First-principles data

rev-vdW-DF2//r2SCAN+rVV10 run on CdF2(111), reaction Cd* + 2 F* + 2 HI(g) → Cd vacancy + CdI2(g) + 2 HF(g) at a top Cd atom (originally bonded to 7 F), 1.50 nm² cell (remark: r2SCAN+rVV10 missed its lab check on which materials etch) finished: net reaction energy per atom removed = 1.44 eV
LC-ωPBE-D3(BJ)/SMD//B3LYP-D4 run on acid hydrolysis of the Si–O bond in the SiO2 cluster model Si(OSiH3)(OH)2-OSiH3 by aqueous H3O⁺, 2 added explicit waters, c(etchant) = 1 mol/L, along the associative path (remark: this method missed its lab check; the change with temperature is unreliable; probably too high, as the hydronium must stay beside the bond) finished: lg(k/s⁻¹) per bond from Eyring theory at 80 °C and c(etchant) = 1 mol/L = -1.3, lg(k/s⁻¹) per bond from Eyring theory at 160 °C and c(etchant) = 1 mol/L = -0.3
r²SCAN run on Cl transport along the symmetric Σ13 (510)[001] tilt grain boundary in bcc Mo (remark: this method missed its lab check) finished: energy change on segregation from the lowest-energy site in bulk Mo (negative if energetically favourable) = -2.56 eV
HSE run on regular As–As bond with an extra H near the interface of As-terminated In0.5Ga0.5As(001) capped by Al2O3, 1.2 Å into In0.5Ga0.5As from its As-terminated (001) underside, which forms interface 2 with Al2O3 (remark: one site in one model; the passivant doesn't stay bonded at the defect) finished: net spin polarization N↑ − N↓ in charge state +2 = 1 μB, closest-neighbor bond length of the H atom, to O, charge state +2 = 0.968 Å, atomic charge of H in the intrinsic atomic orbital basis, charge state +2 = 0.40 e, peak single-atom spin from Hirshfeld population analysis, on As, in the +2 charge state = 0.68 μB